[r2SCAN+D3(BJ)] AlInGa4Se3S3 (Cm): density = 4.382 g/cm³, mean distance to the nearest neighbour = 2.389 Å, lattice constant a = 19.26 Å, lattice constant b = 3.702 Å, lattice constant c = 8.296 Å, β of the conventional cell = 105.1 °
[GGA-PBE] Mg2SiGeO6 (R3): density = 4.266 g/cm³, mean distance to the nearest neighbour = 1.867 Å, lattice constant a = 4.901 Å, lattice constant c = 13.77 Å, mean distance from Ge to its 6 nearest neighbours = 1.926 Å, mean distance from Si to its 6 nearest neighbours = 1.824 Å
[GGA-PBE] BiLi2O6Sb (#146): density = 5.871 g/cm³, mean distance to the nearest neighbour = 2.049 Å, lattice constant a = 5.410 Å, lattice constant c = 14.75 Å, mean distance from Bi to its 6 nearest neighbours = 2.145 Å, mean distance from Sb to its 6 nearest neighbours = 2.029 Å
[GGA-PBE] AlAs8Ga6In (#6): density = 4.931 g/cm³, mean distance to the nearest neighbour = 2.492 Å, lattice constant a = 7.100 Å, lattice constant b = 4.104 Å, lattice constant c = 13.61 Å, β of the conventional cell = 100.1 °
[GGA-PBEsol] In3GaSb3N (Pm): density = 6.064 g/cm³, mean distance to the nearest neighbour = 2.408 Å, lattice constant a = 6.867 Å, lattice constant b = 4.185 Å, lattice constant c = 7.562 Å, β of the conventional cell = 90.34 °
[GGA-PBEsol] Al3Ga2Sb5 (#5): density = 4.743 g/cm³, mean distance to the nearest neighbour = 2.655 Å, lattice constant a = 13.74 Å, lattice constant b = 6.147 Å, lattice constant c = 9.719 Å, β of the conventional cell = 135.0 °
[GGA-PBE] Cu2AlGaSe4 (I-4): density = 4.993 g/cm³, mean distance to the nearest neighbour = 2.438 Å, lattice constant a = 5.660 Å, lattice constant c = 11.21 Å, mean distance from Al to its 4 nearest neighbours = 2.434 Å, mean distance from Ga to its 4 nearest neighbours = 2.467 Å
[GGA-PBEsol] Al3GaP4 (#215): density = 2.796 g/cm³, mean distance to the nearest neighbour = 2.365 Å, lattice constant a = 5.464 Å, mean distance from Al to its 4 nearest neighbours = 2.366 Å, mean distance from Ga to its 4 nearest neighbours = 2.364 Å
[GGA-PBEsol] Cd3MgO5Zn (#8): density = 5.878 g/cm³, mean distance to the nearest neighbour = 2.037 Å, lattice constant a = 11.49 Å, lattice constant b = 3.407 Å, lattice constant c = 8.441 Å, β of the conventional cell = 119.9 °
[GGA-PBEsol] AgBr6CsInK (#216): density = 4.519 g/cm³, mean distance to the nearest neighbour = 2.925 Å, lattice constant a = 10.87 Å, mean distance from Cs to its 12 nearest neighbours = 3.844 Å, mean distance from K to its 12 nearest neighbours = 3.844 Å
[GGA-PBEsol] Ni2RhTe4 (#12): density = 8.556 g/cm³, mean distance to the nearest neighbour = 2.575 Å, lattice constant a = 12.46 Å, lattice constant b = 3.978 Å, lattice constant c = 6.636 Å, β of the conventional cell = 120.4 °
[GGA-PBEsol] PdRu (#123): density = 12.37 g/cm³, mean distance to the nearest neighbour = 2.677 Å, mean distance from Pd to its 12 nearest neighbours = 2.701 Å, mean distance from Ru to its 12 nearest neighbours = 2.701 Å
[GGA-PBE] GeNi2Si (#26): density = 6.974 g/cm³, mean distance to the nearest neighbour = 2.319 Å, lattice constant a = 3.405 Å, lattice constant b = 5.755 Å, lattice constant c = 5.300 Å, mean distance from Ge to its 6 nearest neighbours = 2.406 Å
[GGA-PBEsol] AlGaB2As4 (P-42m): density = 4.839 g/cm³, mean distance to the nearest neighbour = 2.212 Å, lattice constant a = 5.154 Å, lattice constant c = 5.399 Å, mean distance from Al to its 4 nearest neighbours = 2.394 Å, mean distance from B to its 4 nearest neighbours = 2.150 Å
[r2SCAN+D3(BJ)] AsCdSe3 (#148): density = 5.473 g/cm³, mean distance to the nearest neighbour = 2.412 Å, lattice constant a = 6.610 Å, lattice constant c = 20.41 Å, mean distance from As to its 4 nearest neighbours = 2.347 Å
[rVV10] W2Ta2S3Te4Se (P3m1): density = 8.389 g/cm³, mean distance to the nearest neighbour = 2.639 Å, lattice constant a = 3.461 Å, lattice constant c = 27.00 Å, mean distance from Se to its 3 nearest neighbours = 2.584 Å, mean distance from Te to its 3 nearest neighbours = 2.802 Å